- orthorhombic SrSnO3(010) on top of cubic CaS(100): r2SCAN+rVV10 ideal work of separation 2.04 J/m², shortest distance across the interface 2.40 Å, interface dipole -0.13 eV
- trigonal SiTe2(01-11)/PbFCl-type CaHBr(001) interface: r2SCAN+rVV10 with HSE06 band edges (remark: this method failed a lab check: a barrier's change between two metals on one substrate) n-type Schottky barrier 2.52 eV, p-type Schottky barrier 2.64 eV
- Pt3Zn on 3C-SiC(110): r²SCAN γ_int 0.37 J/m²
- cubic TiN(100)/orthorhombic PbZrO3(001) interface: r2SCAN+rVV10 with HSE06 band edges (remark: this method failed a lab check: a barrier's change between two metals on one substrate) n-type Schottky barrier 0.15 eV, p-type Schottky barrier 3.38 eV
- ScNi2 on AlN(000-1): r²SCAN γ_int 1.65 J/m²
- P-3m1 Ag2F(10-10) on R3m BaTiO3(11-20): r2SCAN+rVV10 shortest distance across the interface 2.08 Å, interface dipole -0.20 eV
- largely disordered BaIr on amorphous HfO2 with 4.5 O/nm² between them: r²SCAN (remark: a learned potential made the glass; this method failed its lab check) effective workfunction Φ_eff 3.398 eV
- orthorhombic Zn2SnO4(010) [spinel (110)]/trigonal Te(10-10) heterointerface: r2SCAN+rVV10 with HSE06 band edges valence-band edge of Zn2SnO4 above that of Te -2.37 eV, conduction-band edge of Zn2SnO4 above that of Te 0.03 eV
- orthorhombic Sc2Te3(001)/rhombohedral Ba3Nb2O8(01-12) heterointerface: r2SCAN+rVV10 with HSE06 band edges valence-band edge of Sc2Te3 above that of Ba3Nb2O8 3.96 eV, conduction-band edge of Sc2Te3 above that of Ba3Nb2O8 -1.90 eV
- RhGe on InGaAs2(110): r²SCAN γ_int 0.86 J/m²
- ScAg4 on H-terminated diamond(111): r2SCAN with HSE06 band edges (remark: this method failed its lab check) n-type Schottky barrier 4.46 eV, p-type Schottky barrier 0.83 eV
- Imma Zn2SnO4(101) [spinel (111)] on R3m MoS2(0001): r2SCAN+rVV10 with HSE06 band edges valence-band edge of Zn2SnO4 above that of MoS2 -0.17 eV, conduction-band edge of Zn2SnO4 above that of MoS2 1.23 eV